Simulation summary

Task: estimate the optPBE-vdW result for TiRhCu2 [P4/nmm].
Answer: average volume per atom 13.9 Å3/atom

Q: What does DFT-PBEsol give for copper(III) fluoride (CuF3) [R-3c] (biaxially strained by -1.2% in the (10-10) plane)?
A: The strain energy E_s is 1.127 meV/atom and the average of the two in-plane principal stresses (tension taken as positive) is -1.273 GPa.

Task: estimate the DFT-r2SCAN result for CdZn2WAs4 [I-42m] (on the lattice of MgZn2WAs4) (remark: without LO-TO splitting).
Answer: highest phonon wavenumber at q = 0 (without LO–TO splitting) 275 cm^-1

Q: What does SevenNet-l3i5+D3(BJ) (machine-learned potential) give for GeGaSbSe [P3m1]?
A: The elastic constant C44 is 12.80 GPa and the VRH Poisson's ratio is 0.298.